| Compound | Symmetry | System | Theory | Hole effective mass (harmonic mean over directions) [mₑ] | E<sub>strained</sub> − E<sub>unstrained</sub> [meV/atom] | Average in-plane stress (tensile positive) [GPa] |
|---|---|---|---|---|---|---|
| ordered Cd<sub>0.5</sub>Zn<sub>0.5</sub>S | P3m1, #156 | ε<sub>biax</sub> = -2.4% in the (10-10) plane | revPBE | 0.520 | 7.991 | -2.248 |